Simulation summary

| Crystal | Symmetry | Theory | Remark | ΔH$_{mix}$ relative to InGaN$_{2}$ (Pm) and InAlN$_{2}$ (Pm) [meV atom⁻¹] |
|---|---|---|---|---|
| In2AlGaN4 (indium aluminum gallium nitride) | Pm | PBEsol | doubtful: it includes the strain energy of another functional's geometry | 0.678 |